{"compound": "reaction of 5 Ti(C6H6)2, 3 SiCl4 and 6 H2, all gaseous, to give solid Ti5Si3 plus 10 C6H6 and 12 HCl in the gas phase", "method": "rev-vdW-DF2", "remark": "this method missed its lab check, putting depositions too far uphill", "ΔEel for the reaction [eV]": 3.23, "Gibbs reaction energy at 200 °C, all gases at 1 bar each [eV]": -2.35, "Gibbs reaction energy at 300 °C, all gases at 1 bar each [eV]": -3.54, "Gibbs reaction energy at 400 °C, all gases at 1 bar each [eV]": -4.70}
{"compound": "the reaction Ir(hfac)(CO)2(g) + 4 CH3CH(CH3)OH(g) → Ir(s) + 4 CH3C(CH3)O(g) + 3/2 C2H2(g) + 4 CO(g) + 6 HF(g)", "system": "hfac: hexafluoroacetylacetonate", "method": "r2SCAN+rVV10//rev-vdW-DF2", "remark": "this method missed its lab check, putting depositions too far uphill", "ΔEel for the reaction [eV]": 7.55, "Gibbs reaction energy at 200 °C, all gases at 1 bar each [eV]": -1.41, "Gibbs reaction energy at 300 °C, all gases at 1 bar each [eV]": -3.08, "Gibbs reaction energy at 400 °C, all gases at 1 bar each [eV]": -4.75}
{"compound": "reaction AlH3(N(CH3)3)(g) + 1/2 [NiCl2]2(g) → NiAl(s) + N(CH3)3(g) + 1/2 H2(g) + 2 HCl(g)", "method": "optB88-vdW//rev-vdW-DF2", "remark": "this method missed its lab check, putting depositions too far uphill", "ΔEel for the reaction [eV]": -1.83, "Gibbs reaction energy at 200 °C, all gases at 1 bar each [eV]": -2.90, "Gibbs reaction energy at 300 °C, all gases at 1 bar each [eV]": -3.12, "Gibbs reaction energy at 400 °C, all gases at 1 bar each [eV]": -3.33}
{"compound": "reaction Ta(N(CH3)2)5(g) + 3 N2H4(g) → TaN(s) + 10 HCN(g) + 16 H2(g)", "method": "RPBE//rev-vdW-DF2", "remark": "this method missed its lab check, putting depositions too far uphill", "ΔEel for the reaction [eV]": 13.37, "Gibbs reaction energy at 200 °C, all gases at 1 bar each [eV]": -5.13, "Gibbs reaction energy at 300 °C, all gases at 1 bar each [eV]": -8.14, "Gibbs reaction energy at 400 °C, all gases at 1 bar each [eV]": -11.18}
{"compound": "reaction TiCl4(g) + 1/2 H2(g) + NH3(g) → TiN(s) + 4 HCl(g)", "method": "RPBE//rev-vdW-DF2", "remark": "this method missed its lab check, putting depositions too far uphill", "ΔEel for the reaction [eV]": 2.44, "Gibbs reaction energy at 200 °C, all gases at 1 bar each [eV]": 1.33, "Gibbs reaction energy at 300 °C, all gases at 1 bar each [eV]": 1.16, "Gibbs reaction energy at 400 °C, all gases at 1 bar each [eV]": 0.99}
{"compound": "reaction TiCpCl3(g) + 7/2 SiH2Cl2(g) → TiSi2(s) + 3/2 SiCl2(g) + 5/2 C2H2(g) + 7 HCl(g)", "method": "rev-vdW-DF2", "remark": "this method missed its lab check, putting depositions too far uphill", "ΔEel for the reaction [eV]": 13.30, "Gibbs reaction energy at 200 °C, all gases at 1 bar each [eV]": 8.47, "Gibbs reaction energy at 300 °C, all gases at 1 bar each [eV]": 7.55, "Gibbs reaction energy at 400 °C, all gases at 1 bar each [eV]": 6.64}
{"compound": "reaction Sc(Me-amd)Cp2(g) + 1/2 Si2H6(g) → ScSi(s) + 5/2 CpH(g) + 3/2 HCN(g) + 11/4 H2(g) + 1/4 N2(g)", "system": "Me-amd: N,N'-dimethylacetamidinate", "method": "r2SCAN+rVV10//rev-vdW-DF2", "remark": "this method missed its lab check, putting depositions too far uphill", "ΔEel for the reaction [eV]": 6.47, "Gibbs reaction energy at 200 °C, all gases at 1 bar each [eV]": 2.32, "Gibbs reaction energy at 300 °C, all gases at 1 bar each [eV]": 1.59, "Gibbs reaction energy at 400 °C, all gases at 1 bar each [eV]": 0.86}
{"compound": "reaction WF6(g) + 3/2 CH3OH(g) → W(s) + 3/2 CO(g) + 6 HF(g), per W atom deposited", "method": "RPBE//rev-vdW-DF2", "remark": "this method missed its lab check, putting depositions too far uphill", "ΔEel for the reaction [eV]": 4.63, "Gibbs reaction energy at 200 °C, all gases at 1 bar each [eV]": 0.98, "Gibbs reaction energy at 300 °C, all gases at 1 bar each [eV]": 0.29, "Gibbs reaction energy at 400 °C, all gases at 1 bar each [eV]": -0.41}
{"compound": "the reaction Pt(CH3)3Cp(g) + 5 chd(g) → Pt(s) + 5 C6H6(g) + CpH(g) + 3 H2(g) + 3 CH4(g)", "system": "chd: 1,3-cyclohexadiene", "method": "rev-vdW-DF2", "remark": "this method missed its lab check, putting depositions too far uphill", "ΔEel for the reaction [eV]": -4.29, "Gibbs reaction energy at 200 °C, all gases at 1 bar each [eV]": -8.34, "Gibbs reaction energy at 300 °C, all gases at 1 bar each [eV]": -9.03, "Gibbs reaction energy at 400 °C, all gases at 1 bar each [eV]": -9.72}
{"compound": "reaction ScCp3(g) + 3/2 [AlCl3]2(g) + 6 H2(g) → Al3Sc(s) + 3 CpH(g) + 9 HCl(g)", "method": "RPBE//rev-vdW-DF2", "remark": "this method missed its lab check, putting depositions too far uphill", "ΔEel for the reaction [eV]": 10.71, "Gibbs reaction energy at 200 °C, all gases at 1 bar each [eV]": 8.00, "Gibbs reaction energy at 300 °C, all gases at 1 bar each [eV]": 7.41, "Gibbs reaction energy at 400 °C, all gases at 1 bar each [eV]": 6.85}
{"compound": "reaction Co(Me-amd)2(g) + 2 SiH4(g) → CoSi2(s) + 2 CH3CHNCH3(g) + 2 HCN(g) + 5 H2(g)", "system": "Me-amd: N,N'-dimethylacetamidinate", "method": "RPBE//rev-vdW-DF2", "remark": "this method missed its lab check, putting depositions too far uphill", "ΔEel for the reaction [eV]": 0.51, "Gibbs reaction energy at 200 °C, all gases at 1 bar each [eV]": -3.70, "Gibbs reaction energy at 300 °C, all gases at 1 bar each [eV]": -4.45, "Gibbs reaction energy at 400 °C, all gases at 1 bar each [eV]": -5.21}
{"compound": "the reaction Ir(hfac)(CO)2(g) → Ir(s) + 15/4 C(s) + 5/4 CF4(g) + 2 CO2(g) + HF(g)", "system": "hfac: hexafluoroacetylacetonate", "method": "rev-vdW-DF2", "remark": "this method missed its lab check, putting depositions too far uphill", "ΔEel for the reaction [eV]": -3.37, "Gibbs reaction energy at 200 °C, all gases at 1 bar each [eV]": -5.46, "Gibbs reaction energy at 300 °C, all gases at 1 bar each [eV]": -5.87, "Gibbs reaction energy at 400 °C, all gases at 1 bar each [eV]": -6.27}